Calculated properties

We ran transition-state theory on PBEsol on an isolated Au adatom at a close-packed step edge of Rh(100) (remark: the same calculation in r2SCAN+rVV10 missed its lab check on barriers) and found that its rate per path of hopping on the terrace (25 °C) is 17 s⁻¹, its rate per path of hopping on the terrace (100 °C) is 2800 s⁻¹, its rate per path of hopping on the terrace (250 °C) is 970000 s⁻¹ and its rate per path of hopping on the terrace (400 °C) is 2.5e+07 s⁻¹.
We ran PBEsol on r2SCAN geometries on Li on Zr's site in Zr [P63/mmc] (remark: not checked against measurements) and found that its solution energy (against bulk Li) is 0.68 eV.
We ran HSE06 on r2SCAN geometries on bulk BAs (F-43m) in which S substitutes for 3.12% of the As (N_S = 1.1×10²¹ cm⁻³) (periodic neutral impurities, r2SCAN lattice of the undoped host, spin-orbit coupling neglected) (remark: not checked against measurements) and found that its band velocity relative to the undoped band's (corrected for the array's band folding, at the Fermi surface) is 0.95, its spectral weight kept by the unfolded band (at the Fermi surface) is 86 %, its share of the band on S (at the Fermi surface) is 7.2 % and its share of the band on the replaced atom before doping (at the Fermi surface) is 1.7 %.
When a single Hf adatom at a close-packed step of Cu(100) is calculated with transition-state theory on RPBE with r2SCAN+rVV10's prefactor (remark: the same calculation in r2SCAN+rVV10 missed its lab check on barriers; the adatom is metastable, as it's lower once it enters or rearranges the surface), the rate per path of hopping along the step's foot (25 °C) is 5.7e+06 s⁻¹, the rate per path of hopping along the step's foot (100 °C) is 7.3e+07 s⁻¹, the rate per path of hopping along the step's foot (250 °C) is 1.4e+09 s⁻¹ and the rate per path of hopping along the step's foot (400 °C) is 6.8e+09 s⁻¹.
When the cleavage of the Si–O bond by aqueous F⁻ in the SiF3-OSi(OH)3 cluster model of SiO2 (1 M etchant, 6 more waters treated explicitly, associative channel) is calculated with r2SCAN-D4/SMD//B3LYP-D4 (remark: this method missed its lab check), the Gibbs energy barrier at 25 °C (largest rise from the reactants or any minimum reached first) is 28.1 kJ/mol and the log10 of the Eyring rate per bond in s⁻¹ (25 °C, 1 mol/L of etchant) is 7.9.
When Sc-doped polar orthorhombic HfO2 (Pca2₁) with Sc on 6.25% of cation sites and charge-compensating vacancies on 1.56% of O sites (film orientation (001), biaxial strain -1%, one Hf30Sc2O63 SQS, switching path: uniform, via Pbcm, oxygen through the cation planes) is calculated with r2SCAN+rVV10, the mean travel of the anions relative to the cations is 0.693 Å and the effective charge of an anion over its travel is -2.00 e.
When substoichiometric polar Pca2_1 ZrO2 with uncompensated oxygen vacancies occupying 3.12% of the O sublattice ((001) thin film, ε_biaxial = -2%, Zr32O62 supercell, coherent switching by interchange of the polar and spacer layers) is calculated with GGA-PBEsol (remark: the same calculation in r2SCAN+rVV10 missed its lab check; an electronic state is unsure; real films switch at far lower fields), the intrinsic coercive field from the path's steepest slope (forward) is 11.2 MV/cm and the intrinsic coercive field from the path's steepest slope (backward) is 7.8 MV/cm.
When interstitial N at the ⟨100⟩ edge dislocation in Ta [Im-3m] (Burgers vector ⟨100⟩, line along ⟨011⟩, glide plane (011), one defect per 9.3 Å of line) is calculated with GGA-PBEsol, the distance from N to its nearest atom (at the core) is 2.10 Å, the Löwdin charge of N (at the core) is -0.60 e, the distance of its best site from the core's centre is 5.1 Å and the excess Voronoi volume of its best site in the clean core is 4.0 %.
We ran RPBE at r2SCAN's lattice on N on O's site next to Sc on Hf's site in HfZrO4 [Pc] (polar orthorhombic phase, Hf and Zr in alternate (001) planes, charge +3, at a 3-fold site of O, C1 symmetry, local vibrational mode: the highest of 2) (remark: its lab check passed, but had no case like this) and found that its harmonic wavenumber is 1080 cm-1.
When Al(CH3)3* dissociation to Al(CH3)2* + CH3* on CH3-precovered Ru(10-15) (7.4 CH3 nm⁻²) (1.35 nm² surface supercell) is calculated with harmonic transition-state theory on r2SCAN+rVV10//rev-vdW-DF2 (remark: the same calculation in rev-vdW-DF2 missed its lab check on clean surfaces' barriers; the layer rearranges into a higher form than its reference, and a lower one may exist; any barrier to entering the layer is left out; may be too fast, as any rise to the separated fragments isn't counted), the log10 of the reaction probability per collision from the gas (300 °C, if the layer doesn't block it) is 0.0.
We ran ωB97M-V/SMD//B3LYP-D4 on the scission by HF(aq) with HCl(aq) of the Si–N bond in the Si(NH2)(OH)2-N(SiH3)2 cluster model of SiN_x (with 3 extra water molecules treated explicitly, 1 mol L⁻¹ preassembled etchant, via an associative pathway) (remark: this method missed its lab check; probably overstates the barrier, as another protonated group would leave first; ωB97M-V's Si-N barriers are far below those from measured etch rates) and found that its gas-phase electronic part of the Gibbs energy barrier at 25 °C is 32.7 kJ/mol, its continuum solvation part of the Gibbs energy barrier at 25 °C is -5.1 kJ/mol, its zero-point part of the Gibbs energy barrier at 25 °C is -6.4 kJ/mol, its thermal enthalpy part of the Gibbs energy barrier at 25 °C is -1.7 kJ/mol and its entropic (-TΔS) part of the Gibbs energy barrier at 25 °C is 3.6 kJ/mol.
We ran ωB97M-V/C-PCM//B3LYP-D4 on NH2O⁻ attack in aqueous solution that breaks the Si–Si bond of SiHF-Si on a (100)-type edge of a ten-atom silicon cage passivated with hydrogen (1 M etchant, 3 more waters treated explicitly, associative channel) (remark: this method missed its lab check; the change with temperature is unreliable; another path, with a much lower barrier, may be taken instead) and found that its log10 of the Eyring rate per bond in s⁻¹ (80 °C, 1 mol/L of etchant) is 5.0.
When gaseous HNSi (name: iminosilylene) is calculated with binary-encounter-Bethe (BEB) theory on G0W0 levels//ωB97X-D3(BJ) (remark: this method missed its lab check), the peak total electron-impact ionization cross section is 5.95 Å².
When Ar interstitial migration in AlTiN2 [I41/amd, no. 141] (direction of highest diffusivity, parallel to the (001) plane, at equilibrium Ar replaces one N and pushes it off its site) is calculated with PBEsol + harmonic transition-state theory on rescaled r2SCAN geometries and vibrations (remark: not checked against measurements; the small cell strains the interstitial, raising its energy; the small cell strains the saddle, raising its energy; most of the impurity would be trapped at vacancies, so a measured diffusivity would be lower), the log10 of the diffusivity in m²/s (100 °C) is -43.0, the log10 of the diffusivity in m²/s (400 °C) is -26.8, the log10 of the diffusivity in m²/s (800 °C) is -19.3, the activation energy of diffusion (Arrhenius slope at 400 °C) is 2.70 eV and the log10 of the diffusion prefactor D0 in m²/s (400 °C) is -6.6.
When a C atom (bonded to 3 H and C) of intact adsorbed EtSH on adsorbate-free In2O3(111) in the bixbyite structure (adsorbate coverage of 0.56 per nm²) is calculated with HSE06 ΔSCF on r2SCAN+rVV10 geometries (remark: not checked against measurements; at best metastable, as a reacted form is lower), the core-level C 1s binding-energy shift (relative to C bonded to 3 H and C in gaseous EtSH) is -0.29 eV.
When an O atom (bonded to 3 In and 1 Ga at 1.97 to 2.31 Å) in non-crystalline In-Ga oxide of metal composition In:Ga = 2:1 (quenched sample no. 5, free of defects) is calculated with r2SCAN with semicore states (remark: such values missed their lab check; a learned potential made the glass), the quadrupole coupling C_Q of ¹⁷O is 3.66 MHz.
When the band of the rock of CH3 bonded to C (the 2nd highest in wavenumber of 5 such; 4 modes per cell) at the reacting site after the step Si-H* + Mo(NtBu)2(NMe2)2 → Si-Mo(NtBu)2(NMe2)* + HNMe2 on H-saturated Si(100)-2×1 (two H per dimer, one on each Si) (1.2 nm² supercell) is calculated with r2SCAN+rVV10 (remark: not checked against measurements; the product may have lower forms), the infrared intensity (per cell, field normal to the surface) is 0.1 km/mol.
When N-site Pt (Pt_N) in MoN (molybdenum mononitride) [Pnma, no. 62] is calculated with RPBE on r2SCAN geometries (remark: not checked against measurements; the perfect host can distort, which makes this less sure), the solution energy (against bulk Pt and N2) is 5.09 eV.
When parallel-stacked bilayer GaSe in the AbbA BccB configuration (4 GPa out-of-plane compression, bottom-to-top site notation, anions capitalized) is calculated with HSE06-D3(BJ) on r2SCAN+rVV10 geometries (remark: not checked against measurements), the electrostatic potential step (vacuum above minus below) is -40.1 mV.
We ran ωB97M(2) with measured sublimation enthalpies on the reaction Pt(MeCp)(CH3)3(g) + CH3CH(CH3)OH(g) → Pt(s) + cyclo[C(CH2)CHCHCHCH](g) + CH3C(CH3)O(g) + 3 CH4(g) (remark: the same calculation in ωB97M-V missed its lab check) and found that its reaction enthalpy at 298 K is -1.24 eV.
We ran HSE06 hybrid DFT on Al-site Hg (Hg_Al) in α-aluminum(III) oxide [R-3c, no. 167] (charge +2, spin 1/2, about C1 symmetry, nucleus: O with 3 Al at 1.92 to 2.10 Å and 1 Hg at 2.05 Å, 2.69 Å from the atom with the most spin) and found that its principal ¹⁷O hyperfine value (smallest in size) is 0.94 MHz, its principal ¹⁷O hyperfine value (middle in size) is 1.37 MHz, its principal ¹⁷O hyperfine value (largest in size) is -25.3 MHz and its core-polarization part of the isotropic ¹⁷O hyperfine coupling is 6.84 MHz.
We ran ωB97X-D3(BJ) on the transition state of the gas-phase ligand exchange NiH(tmeda)Cl + BH3 → NiH2(tmeda) + BH2Cl (singlet path; tmeda: tetramethylethylenediamine) and found that its Ni-Cl distance (breaking bond) is 2.25 Å, its Ni-Cl Mayer bond order (breaking bond) is 0.66, its B-H distance (breaking bond) is 1.29 Å, its B-H Mayer bond order (breaking bond) is 0.58, its Ni-H distance (forming bond) is 1.52 Å and its Ni-H Mayer bond order (forming bond) is 0.42.
We ran r2SCAN+rVV10 on ZnEt2 adsorbed on bare tetragonal W2N(001), of the β-Mo2N type (coverage 0.68 × 10¹⁴ cm⁻², molecular state) (remark: this method missed its lab check; the surface is metastable, as it has a lower form; at best metastable, as a reacted form is lower in r2SCAN+rVV10) and found that its adsorption energy (negative if bound) is -2.57 eV.
When the band of the skeletal bend at Hf bonded to six O (mixed with the skeletal bend at Mo bonded to Cl and five O; Mo-O stretch of O bonded to two Hf and Mo; one mode per cell) at the reacting site after the step O-H* + MoO2Cl2 → O-MoO2Cl* + HCl on hydroxyl-covered monoclinic HfO2(001) with 7.6 bridged OH groups per nm² (1.1 nm² supercell) is calculated with r2SCAN+rVV10 (remark: such values missed their lab check in r2SCAN+rVV10; the product may have lower forms; less sure, as it couples to atoms that were held), the harmonic wavenumber is 631 cm-1 and the harmonic wavenumber with D in place of H is 638 cm-1.
We ran PBEsol ΔSCF on r2SCAN+rVV10 geometries on an N atom (in C4H13N2Si; bonded to 2 C and Si; one of 2 alike) of the adsorbed product of the step Ge-H* + SiH(NMe2)3 → Ge-SiH(NMe2)2* + HNMe2 on Ge(100)-(2×1) with two H atoms per dimer, one at each end (adsorbate coverage of 0.78 per nm²) (remark: its lab check passed, but had no case like this; the product may have lower forms) and found that its core-level N 1s binding energy (from the vacuum level of the adsorbate-free surface, calibrated to one measured line) is 402.99 eV.
When Si-site Be (Be_Si) in 4H-carborundum [P63mc, no. 186] (4H, q = -2, point group C3v) is calculated with RPBE at r2SCAN's lattice, the mean distance from Be to 4 C neighbours (for the defect's Be) is 1.890 Å.
We ran HSE06 hybrid DFT on Mg on C's site in C [Fd-3m] (net spin 1 μB at charge -1 and 0 μB at charge -2) (remark: such values missed their lab check) and found that its relaxation energy (charge -1, from the geometry of charge -2) is 0.13 eV, its Huang Rhys factor (charge -1, from the geometry of charge -2) is 1.3, its effective phonon energy (charge -1, along the -1/-2 configuration coordinate) is 100 meV, its relaxation energy (charge -2, from the geometry of charge -1) is 0.14 eV, its Huang Rhys factor (charge -2, from the geometry of charge -1) is 1.4 and its effective phonon energy (charge -2, along the -1/-2 configuration coordinate) is 106 meV.
We ran RPBE on diffusion of the interstitial H along the coincidence interface of Si-terminated CoSi2(111) with β-Si3N4(0001) (near-coincidence 4:1 cell, rotated through 0°, Si3N4 layer under -1.2% and -1.2% in-plane strain) (remark: the same calculation in r2SCAN missed its lab check; an idealized interface; depends on the coverage, as the cell is narrow) and found that its migration barrier (along [-101]) is 1.25 eV, its migration barrier (along [1-21]) is 1.25 eV, its migration barrier in the easiest direction minus the bulk's is 1.03 eV and its migration barrier in the easiest direction minus the bulk's, plus the segregation energy is -0.28 eV.
When Rh-site K (K_Rh) in RhSi (rhodium monosilicide) [Pnma, no. 62] (chemical-potential range limited by precipitation of the pure elements or by vacancies forming spontaneously, without other compounds as competing phases) is calculated with optB86b-vdW on r2SCAN geometries (remark: not checked against measurements), the solution energy (Rh-rich, K from bulk K) is 5.64 eV and the solution energy (Si-rich, K from bulk K) is 4.07 eV.
When the etch step *In + *PH2 + HF(g) → *In-F + PH3(g) (HF turning PH2 into PH3; once the site has reacted with 2 HF) on pristine InP(110) (1.47 nm² supercell) is calculated with rev-vdW-DF2//r2SCAN+rVV10 (remark: not checked against measurements; a higher saddle may lie on the way; the saddle covers only a later part of the step; the saddle covers only part of the step), the reverse barrier (from the adsorbed products) is 0.53 eV.
When an O atom (neighbours Ga at 1.85 Å (which has 4 O), Ga at 1.96 Å (4 O), Zn at 2.01 Å (4 O), Ga at 2.25 Å (5 O); 3.12 Å from the defect) at an O vacancy (charge +2; the missing O was bonded to 1 Ga and 2 Zn; nearest metals Ga at 2.3 Å, Zn at 2.9 Å, Ga at 2.9 Å, Zn at 2.9 Å and Ga at 3.3 Å) in non-crystalline Ga-Zn oxide of metal composition Ga:Zn = 5:1 (convolved with a 1 eV broadening function, energies calibrated on the observed peak of ZnO) is calculated with LAK with a full core hole on r2SCAN geometries (remark: such values missed their lab check; a learned potential made the glass), the onset of the O K-edge absorption (where the cross-section reaches 0.25 Mb) is 532.68 eV, the centroid of the O K-edge absorption (over 528 to 548 eV) is 538.88 eV, the peak energy of the O K-edge absorption (1st of 4 peaks) is 534.8 eV, the peak energy of the O K-edge absorption (2nd of 4 peaks) is 538.5 eV, the peak energy of the O K-edge absorption (3rd of 4 peaks) is 541.3 eV and the peak energy of the O K-edge absorption (4th of 4 peaks) is 544.5 eV.
When the saddle point for F diffusing into the Si-terminated tetragonal WSi2(112) surface (weakest-bound atom of a 4.8 atoms/nm² F adlayer (4 per supercell), between its preferred adsorption site and its preferred subsurface site in the top 2.15 Å, others still adsorbed) is calculated with rev-vdW-DF2 (remark: the saddle leads to a state with another adatom moved), the height of F above the clean surface's top atoms is -0.70 Å, the distance from F to the nearest Si is 1.83 Å, the distance from F to the nearest W is 2.25 Å, the distance from F to the nearest other F of the layer is 3.39 Å and the Bader charge of F is -0.90 e.